At the DFT (r2SCAN) level, interstitial F at the metastable form of the coincidence interface of C54 TiSi2(001) with N-terminated wurtzite AlN(000-1) (most stable interstitial site, one solute atom per 0.79 nm², matched at 4:9 surface cells, rotated by 0.1°, AlN strained by 2.5% and 1.9%, with a the shortest axis and c the longest) (remark: not checked against measurements; an idealized interface, with no sites tried inside the AlN; the clean interface may be only metastable) shows a segregation energy from the TiSi₂ lattice interior, interstitial reference site (negative = stable segregation) of -4.02 eV.